Formula, Space group, System, Method, Remark, Result
Mo2Co3Cu, P-6m2, -, MACE-MPA-0 (machine-learned potential), without LO-TO splitting, highest Γ-point phonon frequency 220 cm-1
MgAg2GeS2Se2, "Fmm2, #42", -, r2SCAN, -, average electron effective mass 0.17 m_e
Ca2SeS2, "C2/m, #12", -, rMGGAC, -, computed minimum direct band gap 1.684 eV
KLi2AsBr6, R-3, -, r2SCAN0, -, computed bandgap energy 4.8 eV
Ga2Cr5Hf, "P-4m2, #115", -, r2SCAN, without LO-TO splitting, highest Γ-point phonon frequency 352 cm-1
CaSrN4, "C2, #5", +2% uniaxial strain along [010], HSE06, -, "average DOS within approximately ±0.2 eV of the Fermi level 0.370 states/eV per atom; E_strain 1.012 meV per atom; σ (uniaxial, tension positive) 1.116 GPa"
IrTa, "I41/amd, #141", -, r2SCAN-L, -, formation enthalpy -0.5 eV per atom
SnTiS2Se2, "P-3m1, #164", -, rVV10, -, bulk modulus B 36 GPa
InSc2YN4, "Pmm2, #25", "+2% biaxial strain in the (010) plane, other dimensions held", PBEsol, -, computed minimum direct band gap 0.631 eV
NiSn, P63/mmc, "+1.5% uniaxial strain along [0001], other dimensions held", HSE06, without LO-TO splitting, highest Γ-point phonon frequency 248 cm-1
KCsBr2, "Fm-3m, #225", -, LAK, -, average electron effective mass 0.34 m_e
ZnMg3O4, "P4/mmm, #123", -, r2SCAN+rVV10, -, computed minimum direct band gap 4.359 eV
Ca2SbI, "R-3m, #166", -, SCAN+rVV10, -, formation enthalpy -1.5 eV per atom
RhIrMo2, "I4/mmm, #139", -, MACE-MPA-0 (machine-learned potential), -, wavenumber of the lowest-lying optical phonon at the Brillouin zone centre (negative if imaginary) 111.7 cm-1
ZnAlCu2Mg8, "P422, #89", +1% uniaxial strain along [001], r2SCAN+D3(BJ), -, average DOS within approximately ±0.4 eV of the Fermi level 0.334 states/eV per atom
Mg2SnK2Te4, "C2/m, #12", on the lattice of Tl2SnMg2Te4, PET-OMat-S (machine-learned potential), -, wavenumber of the lowest-lying optical phonon at the Brillouin zone centre (negative if imaginary) 37.65 cm-1
In2GeS, R-3m, -, r2SCAN, -, mass per unit volume 6.166 g/cm3; avg. NN distance rNN 2.821 Å; lattice parameter along the a axis 3.910 Å; cell parameter along the c axis 20.40 Å; mean Ge-site bond distance (CN = 6) 2.815 Å
AlPd3Ca2, "R-3m, #166", -, HSE06, -, average DOS within approximately ±0.2 eV of the Fermi level 0.349 states/eV per atom; arithmetic mean of the Voigt and Reuss shear moduli 33.91 GPa; E_VRH 89.93 GPa; elastic constant C11 146.3 GPa; elastic constant C12 47.81 GPa; elastic constant C13 56.32 GPa
A15 V3Si, "Pm-3n, #223", -, HISS, without LO-TO splitting, highest Γ-point phonon frequency 366 cm-1
InScKCsCl6, "R3, #146", -, PBEsol, -, transverse acoustic velocity vT in polycrystalline form 1.302 km s⁻¹; ΘD (elastic) 139.3 K
YAg2KCl6, "R-3, #148", -, SevenNet-l3i5 (machine-learned potential), -, formation enthalpy -1.6 eV per atom
CdZnMg4S6, "C2/m, #12", at 20 GPa, PET-OMAD-S (machine-learned potential), -, cell volume per atom 15 Å3/atom
Ga2ZnSTe2Se, "P1, #1", +0.8% biaxial strain in the (100) plane, HSE06, -, computed bandgap energy 1.7 eV
CuRuNb2, "P4/mmm, #123", -, PBEsol, without LO-TO splitting, highest Γ-point phonon frequency 262 cm-1